At the HSE06 hybrid DFT level, BaZn3S4 in #152 shows a computed E_g of 3.21 eV. At the HSE06 hybrid DFT level, ordered Ga0.25Al0.75Sb in #121 shows a computed lowest direct bandgap of 1.66 eV and a computed SOC-corrected band gap of 1.23 eV. According to G0W0 with spin-orbit coupling, CsSbSe3 in #71 has a computed E_g of 1.68 eV. At the r2SCAN meta-GGA level, LiCa2Ni2 in R-3m shows a V/N of 25.2 A^3/atom. At the r2SCAN meta-GGA level, the neutral point defect V_Ni in Ni2Pt in #141 (Ni-rich limit) shows an E_f of 1.11 eV. At the r2SCAN meta-GGA level, Ti7InAl2B8Sb in #156 shows a ΔE_f of -0.80 eV atom⁻¹. According to r2SCAN+U, AuGe7V16O48 in P-1 (remark: the magnetic order is undecided) has a net magnetization of 0.12 μB per atom. According to the study of adsorption in BEEF-vdW (on RPBE's structures), the CoGa2(111) surface in #123 (slab: large) has a standard deviation of the hydrogen adsorption energy over the BEEF-vdW ensemble of 0.09 eV, a standard deviation of the sulfur adsorption energy over the BEEF-vdW ensemble of 0.22 eV and a Bayesian error estimate (BEEF-vdW) for the difference in hydrogen and sulfur adsorption energies of 0.23 eV.